- CaFeBiHfO6 (R3): HSE06 (remark: not the ground state) highest zone-centre vibration of the computed cell 654.4 cm⁻¹, largest spin moment on one atom 4.132 μB, energy of mixing from CaBi2HfO6 and CaFe2HfO6 in the R3 structure 27.06 meV/atom
- ScAgSe2 (P2/m): PBEsol hole mass (harmonic mean over directions) 0.285 m_e, shear modulus (Hill average) 20.93 GPa, Young's modulus (Hill average) 56.11 GPa, Poisson's ratio (Hill average) 0.341, longitudinal speed of sound in a polycrystal 3.914 km/s
- 3R-MoSe2, [11-20] axis strained uniaxially by +0.75%: r²SCAN+D3(BJ) lowest optical phonon at the zone centre (negative if imaginary) 170.1 cm⁻¹
- WTa (Cmme): HSE06 formation energy -0.04 eV per atom
- WMoTi4C4 (Pm), -0.75% (001) biaxial strain: PET-MAD-S 1.6 (machine-learned potential) lowest optical phonon at the zone centre (negative if imaginary) 110.0 cm⁻¹
- In4AlP4Sb (R3m): HSE06 calculated band gap 0.93 eV
- BiIn2YSeS3 (Pm): PET-OMAD-S (machine-learned potential) formation energy -0.88 eV per atom
- GaNi4Fe3 (P4/mmm): optB88-vdW density of states within about 0.2 eV of the Fermi level 0.952 states/eV per atom, spin polarisation near the Fermi level -57.36 %, largest spin moment on one atom 2.622 μB